| compound | functional | remark | thermodynamic threshold energy at 0 K [eV] |
|---|---|---|---|
| gas-phase dissociative electron attachment e⁻ + Ru(EtCp)Me(CO) → Ru(EtCp)(CO)⁻ + CH3 | r²SCAN-D4//ωB97X-D3(BJ) | not checked against measurements | 1.11 |
| gas-phase ion-pair formation e⁻ + ZnEt(OEt) → Zn(OEt)⁻ + C2H5⁺ + e⁻ | PBE0-D3(BJ)//ωB97X-D3(BJ) | not checked against measurements | 9.37 |
| appearance of F⁺ from gaseous CF2BrI under electron impact (co-products: CFBrI + 2 e⁻) | PBE0-D3(BJ)//ωB97X-D3(BJ) | - | 22.06 |
| gas-phase dissociative electron attachment e⁻ + LaCl2(NEtMe) → LaCl2⁻ + NEtMe | B2GP-PLYP-D3(BJ)//ωB97X-D3(BJ) | not checked against measurements | 2.53 |